Calculated properties

compound & space group & system & functional & surface energy σ [J/m2] \\
\hline
MgZrN$_{2}$ & I4$_{1}$/amd & (110) surface, 7.9 Å slab & DFT (r2SCAN) & 2.83 \\